Simulation summary

| Compound | Space group | Method | Density [g/cc] | avg. NN distance r_NN [Å] | Unit-cell edge length a [Å] | Average nearest-neighbor distance at the 12-coordinate Ir site [Å] |
|---|---|---|---|---|---|---|
| Ir7Ta | #225 | DFT-r2SCAN | 21.70 | 2.744 | 7.760 | 2.744 |